Simulation summary

When amorphous Al68Zr32 oxide is calculated with r²SCAN+rVV10 (remark: a learned potential made the glass), the mass density ρ_m is 4.057 g cm⁻³, the elastic modulus (E) is 150 GPa, the average cation coordination number is 5.15, the mean bond length is 1.932 Å and the per-atom formation energy is -3.37 eV/atom.
When amorphous Si41Zr24Al18La17 oxide is calculated with r²SCAN with HSE06's shift (remark: a learned potential made the glass), the theoretical Tauc optical gap is 5.70 eV and the refractive index at 633 nm is 1.780.
When glassy Si19.9Sr11.5Y6.9O61.7 is calculated with a learned potential, the ρ_mass is 3.596 g cm⁻³, the number density is 68.38 atoms/nm³ and the average cation coordination number is 5.388.
When glassy GeSbTe (atomic ratio Ge:Sb:Te = 34:12:54) is calculated with r²SCAN with HSE06's shift (remark: a learned potential made the glass), the refractive index at 1550 nm is 4.931.